Al3AuLa2CaGe2 (space group Amm2) by DFT (PBEsol) → lowest q = 0 optical phonon frequency ν_opt (minus sign if imaginary) 66.97 cm^-1, λ_ep 0.527, electronic mean free path ℓ at 300 K 3.792 nm